Calculated properties

* cobalt metal (P6_3/mmc, no. 194), ledge along [-12-10] characteristic of vicinal planes tilted towards (0001) from the (10-11) face, vicinal surface: (20-23), unreconstructed, step height: one layer, terrace width: 10.0 Å, terrace termination: short d12, edge termination: lowest PBEsol energy, min. CN: 7 (Co): DFT (PBEsol) lowering of the step energy by relaxation (per period) 41 meV, number of missing neighbours per period (within 2.92 Å, beyond the terraces') 1.44, step period 2.45 Å, step height 1.87 Å
* wolfram (Im-3m, no. 229), ledge along [01-1] characteristic of vicinal planes tilted towards (111) from the (211) face, obtained from the unreconstructed stepped (322) surface with single-layer steps and 9.1 Å terraces: DFT (PBEsol) lowering of the step energy by relaxation (per period) 182 meV, number of missing neighbours per period (within 3.28 Å, beyond the terraces') 1.33, step period 4.46 Å, step height 1.29 Å
* Pt (Fm-3m), B step (close-packed, with a triangular microfacet) on the (111) surface, unreconstructed, one layer high, from the vicinal (553) surface with terraces 10.4 Å wide: DFT (PBEsol) lowering of the step energy by relaxation (per period) 292 meV, number of missing neighbours per period (within 3.32 Å, beyond the terraces') 2, step period 2.77 Å, step height 2.26 Å
* nickel (Fm-3m, no. 225), open [11-2] step on the (111) surface, obtained from the unreconstructed stepped (132) surface with single-layer steps and 4.9 Å terraces: DFT (PBEsol) lowering of the step energy by relaxation (per period) 89 meV, number of missing neighbours per period (within 2.94 Å, beyond the terraces') 4, step period 4.24 Å, step height 2.00 Å